Simulation summary

the HO–Si(O)(O)–Si–NH$_2$ surface dimer under +0.5% strain was studied in r2SCAN ΔSCF with a full core hole, where its O 1s shift equals 0.75 eV, its Si 2p shift of the left atom equals 2.63 eV and its Si 2p shift of the right atom equals 0.79 eV.